Computed values

| Crystal | Case | Method | Remark | Result |
|---|---|---|---|---|
| clean Ru(0001) | reaction EtSH → C2H5S* + H* (by C-H scission; EtSH = ethanethiol), cell footprint 1.01 nm² | optB88-vdW//r²SCAN+rVV10 | not checked against measurements | reaction energy (from the separated reactants to the adsorbed products, with the surface annealed) -1.72 eV |
| conversion of adsorbed AlH(CH3)2Cl and adsorbed RhCl2 into adsorbed Al(CH3)2Cl and adsorbed RhHCl2 on Al/Rh-terminated RhAl(110) | - | RPBE//rev-vdW-DF2 | this method puts whole depositions too far uphill; a bond is so stretched that an adsorbate may be little more than its pieces | reaction energy (each species adsorbed separately) 0.37 eV |
| clean Pt(111) | reaction SiMe3(NMe2) → SiMe3* + NMe2* (SiMe3(NMe2) = (dimethylamino)trimethylsilane), cell footprint 1.07 nm² | optB88-vdW//r²SCAN+rVV10 | not checked against measurements; its electronic state is in doubt | reaction energy (from the separated reactants to the adsorbed products, with the surface annealed) -1.50 eV |
| H transfer from HCOOH* to Me-amd* to form HMe-amd* and HCOO* on Ir(111) | HMe-amd: N,N'-dimethylacetamidine, Me-amd: N,N'-dimethylacetamidinate | optB88-vdW//rev-vdW-DF2 | not checked against measurements | reaction energy (each species adsorbed separately) -0.42 eV |
| the reaction dmap* → CH3N(CH3)CH2C(CH3)O* + H* on Ni(111) | dmap: 1-dimethylamino-2-propoxide | rev-vdW-DF2 | not checked against measurements | reaction energy (each species adsorbed separately) 0.16 eV |
| bare Cu(111) | reaction [CH3O3S]* + Hf(NMe2)4 → NMe2* + [CH3O3S]Hf(NMe2)3* (Hf(NMe2)4 = tetrakis(dimethylamido)hafnium) at a full inhibitor layer of methanesulfonic acid (bound by MeSO3H → CH3SO3* + ½ H2; 5.4 per nm²), 1.48 nm² cell | r²SCAN+rVV10 | not checked against measurements; a surface atom is drawn up, over an unknown barrier; includes a rearrangement of the surface; the reference layer relaxed to a lower form | reaction energy (from the separated reactants to the adsorbed products) -0.19 eV |
| amorphous Si3N4 with 4.3 NH2 and 4.3 NH per nm² | reaction N-H* + Hf(NO3)4 → N-Hf(NO3)3* + HNO3, 1.16 nm² cell | ωB97M-V//r²SCAN+rVV10 | not checked against measurements; its edge-sharing tetrahedra may be unusually reactive; one patch of a glass that a learned potential made; the slab has a lower form | reaction energy (from the separated reactants to the adsorbed products) -0.91 eV; reaction energy (from the separated reactants to the separated products) -0.38 eV; desorption energy of the gaseous product 0.53 eV |
| the reaction BF* + H* → HF* + B* on W(110) | - | optB88-vdW//rev-vdW-DF2 | not checked against measurements | reaction energy (each species adsorbed separately) 2.07 eV |
| COOH* dissociation to CO2* and H* on the Mo/N termination of β-Mo2N(001) | - | optB88-vdW//rev-vdW-DF2 | not checked against measurements | reaction energy (each species adsorbed separately) -0.75 eV |
| SiC* → C* + Si* on Al/Sc-terminated Al3Sc(111) | - | r²SCAN+rVV10//rev-vdW-DF2 | not checked against measurements; an adsorbed atom has sunk below the surface | reaction energy (each species adsorbed separately) -1.04 eV |
| MoOCl3* + Si(CH3)3* → MoOCl2* + SiCl(CH3)3* on Mo(110) | - | optB88-vdW//rev-vdW-DF2 | this method puts whole depositions too far uphill | reaction energy (each species adsorbed separately) 1.06 eV |
| the reaction IrH(PF3)* → IrH* + PF3* on Al/Ir-terminated IrAl(110) | - | optB88-vdW//rev-vdW-DF2 | this method puts whole depositions too far uphill | reaction energy (each species adsorbed separately) 0.36 eV |
| reaction Rh(acac)* + O* → Rh* + CH3C(O)2CHC(CH3)O* on Rh(211) | acac: acetylacetonate | RPBE//rev-vdW-DF2 | this method puts whole depositions too far uphill | reaction energy (each species adsorbed separately) 1.51 eV |
| C2H2(ads) → CHC(ads) + H(ads) on Si-terminated PtSi(011) (axes b < a < c) | - | r²SCAN+rVV10//rev-vdW-DF2 | not checked against measurements | reaction energy (each species adsorbed separately) 0.61 eV |
| the reaction CH3CHCH2* → CH2CHCH2* + H* on Co/Si-terminated CoSi(100) precovered with 15.4 Si per nm² | 1.17 nm² cell | rev-vdW-DF2 | not checked against measurements; the surface itself rearranges; the layer rearranges into a higher form than its reference, and a lower one may exist | reaction energy (each species adsorbed separately) -0.04 eV |
| dissociation of adsorbed SiH2Cl into adsorbed SiH2 and Cl on Si/Ti-terminated C54 TiSi2(131) (a < b < c setting) | - | rev-vdW-DF2 | not checked against measurements | reaction energy (each species adsorbed separately) -0.92 eV |
| the reaction SiFI* → SiI* + F* on Ni/Si-terminated NiSi(010) (axes b < a < c) | - | r²SCAN+rVV10//rev-vdW-DF2 | not checked against measurements | reaction energy (each species adsorbed separately) -0.17 eV |
| the reaction RhF* → Rh* + F* on Si-terminated MnP-type RhSi(011) (axes b < a < c) | - | optB88-vdW//rev-vdW-DF2 | this method puts whole depositions too far uphill; a bond is so stretched that an adsorbate may be little more than its pieces | reaction energy (each species adsorbed separately) -0.83 eV |
| reaction Ni(tmeda)* → Ni(CH3N(CH3)CH2CHN(CH3)CH3)* + H* on Si-terminated NiSi2(111) | tmeda: tetramethylethylenediamine | RPBE//rev-vdW-DF2 | this method puts whole depositions too far uphill | reaction energy (each species adsorbed separately) 0.30 eV |
| glassy Hf2Si2O5N2 | reaction Si-O + HF → Si-F + H-O of one molecule with one Si-O bond, site selected as typical, Si–O distance 1.63 Å, first shell of 1 O and 3 N for the attacked Si and 2 Si for the leaving O, Si–O–Si = 132° | PBE0-D3(BJ) on r²SCAN+rVV10 geometries | the same calculation in r2SCAN+rVV10 missed its lab check on reaction energies; a learned potential made the glass; the search is unsure in glasses with a metal; the molecule splits at another bond first; the attacked bond doesn't fully break | reaction energy (from the free gas and the empty glass, negative if favourable) 0.26 eV |
| decomposition of chemisorbed or physisorbed CH3CHCHC(CH3)O to surface-bound CH3CCHC(CH3)O and H on Al/Ni-terminated NiAl(110) | - | r²SCAN+rVV10//rev-vdW-DF2 | not checked against measurements | reaction energy (each species adsorbed separately) 0.26 eV |
| otherwise clean Ge(001)-2×1 | reaction SiH2Cl* → SiH2* + Cl* (decomposition of an adsorbed fragment; the group's Cl moves to a surface Ge atom that is bonded to its site, and its Si atom bonds to a surface Ge atom that is bonded to its site) at neighbouring atoms of two dimers in one row (Ge-SiH2Cl and Ge-Cl), 2.56 nm² cell | r²SCAN+rVV10 | not checked against measurements | reaction energy 0.21 eV; reaction energy (to the product, at the best site found) 0.02 eV |
| amorphous InGaZnO4 with 6.9 OH per nm² | reaction O-H* + O-Zr(C5H5)(NMe2)2* → (O)2Zr(C5H5)(NMe2)* + HNMe2 (later ligand exchange; following O-H* + ZrCp(NMe2)3 → O-Zr(C5H5)(NMe2)2* + HNMe2; the grafted Zr is bonded to two O of the surface), 1.16 nm² cell | r²SCAN+rVV10 | not checked against measurements; may be largely strain; one patch of a glass that a learned potential made | reaction energy (to the separated products) 1.56 eV; reaction energy (to the adsorbed products, before desorption) 0.14 eV; desorption energy of the gaseous product 1.43 eV |
| reaction Mo(Cp)* → Mo(cyclo[CCHCHCHCH])* + H* on Si-terminated Mo3Si(110) | - | RPBE//rev-vdW-DF2 | this method puts whole depositions too far uphill | reaction energy (each species adsorbed separately) 0.82 eV |
| CH2CHCHCH* → CHCHCHCH* + H* on the Si-terminated (10-11) surface of hexagonal MoSi2 | - | optB88-vdW//rev-vdW-DF2 | not checked against measurements | reaction energy (each species adsorbed separately) -0.04 eV |
| hydroxylated monoclinic ZrO2 (-111) surface with a bridging OH density of 4.5 nm⁻² | reaction O-H* + HfCp2Me2 → O-Hf(C5H5)2Me* + CH4 (HfCp2Me2 = bis(cyclopentadienyl)dimethylhafnium), cell footprint 1.33 nm² | rev-vdW-DF2//r²SCAN+rVV10 | not checked against measurements | reaction energy (from the separated reactants to the adsorbed products) -2.42 eV; reaction energy (from the separated reactants to the separated products) -2.42 eV; desorption energy of the gaseous product 0.00 eV |
| C2H5* → CH3* + CH2* on Ni-terminated δ-Ni2Si(100) (lattice parameters b < a < c) | - | rev-vdW-DF2 | not checked against measurements | reaction energy (each species adsorbed separately) 0.41 eV |
| bond scission in Ta(NH2)Cl4* to give TaCl4* and NH2* on the N-terminated ε-TaN(10-11) slab | - | r²SCAN+rVV10//rev-vdW-DF2 | this method puts whole depositions too far uphill; a bond is so stretched that an adsorbate may be little more than its pieces | reaction energy (each species adsorbed separately) -1.11 eV |
| reaction Ti(CH3CH(CH2)CH3)(CH3)Cl2* → Ti(CH3C(CH2)CH3)(CH3)Cl2* + H* on Al-terminated γ-TiAl(110) | - | r²SCAN+rVV10//rev-vdW-DF2 | this method puts whole depositions too far uphill; the slab's lower magnetic state isn't used | reaction energy (each species adsorbed separately) 0.18 eV |
| a-Al2O3 (7.2 OH/nm²) | reaction O-H* + butanal → O-(butanal·H)*, cell footprint 1.11 nm² | ωB97M-V//r²SCAN+rVV10 | not checked against measurements; includes a surface proton's move; one patch of a glass that a learned potential made; other bonds change too; the slab has a lower form | reaction energy (from the separated reactants to the adsorbed products) -0.32 eV |
| amorphous MoO3 with 4.1 OH per nm² (a model of molybdenum's native oxide), carrying the product of Mo(CO)6 → Mo(CO)5* + CO | reaction Mo(CO)5* + H2 → Mo(CO)4(H2)* + CO, cell footprint 1.46 nm² | optB88-vdW//r²SCAN+rVV10 | not checked against measurements; its electronic state is in doubt; one patch of a glass that a learned potential made; the precursor's own reaction is doubtful | reaction energy (from the separated reactants to the separated products) 0.98 eV |
| pristine (100) surface of TiN | reaction Hf(MeCp)2Me(OMe) → Hf(MeCp)2(OMe)* + Me* (Hf(MeCp)2Me(OMe) = methoxo(methyl)bis(methylcyclopentadienyl)hafnium), cell footprint 1.16 nm² | r²SCAN+rVV10 | not checked against measurements | reaction energy (from the separated reactants to the adsorbed products) -1.69 eV |